| Compound | Symmetry | System | expt. | Method | Result |
|---|---|---|---|---|---|
| CuS₂Sc | No. 156 | uniaxial [0001] strain of -0.8% | unstrained CuS2Sc (trigonal, P3m1): a = 3.733, c = 6.098 Å (single crystal) | PBEsol | cell length a 3.710 Å; unit-cell edge length c 5.870 Å; ρ_calc 4.096 g cm⁻³; mean NN distance 2.320 Å; d_min(S–first shell) 2.240 Å; longest S–X distance (X = first-shell neighbor) 2.525 Å |
| NiSb₂TbTm | No. 186 | - | - | PBE | cell length a 4.408 Å; unit-cell edge length c 14.21 Å |
| CW | No. 186 | +1.2% biaxial strain parallel to (0001) | unstrained CW (hexagonal, P-6m2): density 15.8 g/cm³ (X-ray density) | LDA | cell length a 3.567 Å; unit-cell edge length c 8.511 Å; ρ_calc 13.87 g cm⁻³; mean NN distance 2.052 Å; d_min(C–first shell) 2.043 Å; longest C–X distance (X = first-shell neighbor) 2.146 Å |
| CuO₆Sb₂V | No. 14 | - | - | PBE+U | cell length a 5.441 Å; length of lattice vector b 8.070 Å; unit-cell edge length c 8.775 Å; conventional unit-cell parameter β 127.7 deg |
| F₄InLi | No. 166 | P = 2.5 GPa | - | PBE | cell length a 3.819 Å; unit-cell edge length c 16.68 Å; ρ_calc 4.676 g cm⁻³; mean NN distance 2.109 Å; In-site bond length averaged over the 8 nearest neighbours 2.221 Å |
| Ag₂B₂Mn₂O₇ | No. 163 | - | - | PBE+U | cell length a 5.108 Å; unit-cell edge length c 15.34 Å |
| polar orthorhombic HfO₂ | No. 29 | P = 5 GPa | HfO2 (phase not stated) at ambient pressure: density 10.2 g/cm³ | r²SCAN | cell length a 5.186 Å; length of lattice vector b 4.977 Å; unit-cell edge length c 4.999 Å; ρ_calc 10.83 g cm⁻³; mean NN distance 2.044 Å; d_min(O–first shell) 2.016 Å |
| alpha-Ti | - | - | a = 2.95 Å (α, hexagonal), density 4.5 g/cm³ (298 K) | PBE | cell length a 2.933 Å; unit-cell edge length c 4.643 Å; ρ_calc 4.596 g cm⁻³; mean NN distance 2.873 Å |
| Al₂Ga₃InP₆ | No. 6 | uniaxial [010] strain of +0.5% | - | PBE | cell length a 5.558 Å; length of lattice vector b 3.961 Å; unit-cell edge length c 11.85 Å; ρ_calc 3.587 g cm⁻³; mean NN distance 2.397 Å; d_min(In–first shell) 2.531 Å |
| CsCrP2Se7 | C2 | - | - | PBE | cell length a 9.228 Å; length of lattice vector b 10.30 Å; unit-cell edge length c 7.441 Å; ρ_calc 3.795 g cm⁻³; mean NN distance 2.396 Å; conventional unit-cell parameter β 98.28 deg |
| delta-NTi | - | - | a = 4.24 Å (fcc, bulk), density 5.4 g/cm³ (cubic (fcc)) | PBEsol | cell length a 4.204 Å; ρ_calc 5.532 g cm⁻³; mean NN distance 2.102 Å; d_min(Ti–first shell) 2.102 Å; longest Ti–X distance (X = first-shell neighbor) 2.102 Å |
| Cd₃MnO₆Sc | No. 167 | - | - | PBE+U | cell length a 9.328 Å; unit-cell edge length c 10.97 Å |